DFT results

Calculations on an O atom (bonded to 1 In and 3 Zn; 3.81 Å from the defect) at an O vacancy (charge 0; the missing O was bonded to 1 In, 1 Ga and 1 Zn; nearest metals Ga at 1.6 Å, In at 1.8 Å, Zn at 1.9 Å, Zn at 3.1 Å and Zn at 3.1 Å) in low-density amorphous InGaZnO$_4$ (5.53 g/cm³) with HSE06 on r2SCAN geometries (remark: such values missed their lab check; a learned potential made the glass; includes a lasting rearrangement of the glass) yield a C_Q (e²qQ/h) of ¹⁷O of -3.84 MHz.